First-principles data

Compound, Symmetry, Theory, Elastic constant (C46) [GPa]
CaSnV2O8, C2/m, DFT-r2SCAN, -4.5
Sr2FeCO3F5, "P21/c, monoclinic", r2SCAN+U, 1.2